Calculated properties

cubic Mn4Ir7Ge6 in Im-3m was studied in DFT-PBEsol, where its rigidity modulus equals 83 GPa and its E equals 220 GPa.

Within DFT (r2SCAN), monoclinic Co16B15 in Cm is found to have a rigidity modulus of 146 GPa and an E of 376 GPa.